crystal & space group & system & theory & result \\
\hline
Ag3GeS4 & Pmn21 & (010) surface, 13.6 Å film & PET-MAD-S 1.6 (machine-learned potential) & surface energy per unit area 0.2 J/m^2 \\
SrIrIn₂Ga₂ & Pmma & - & r²SCAN & volume per atom 22 Å3/atom \\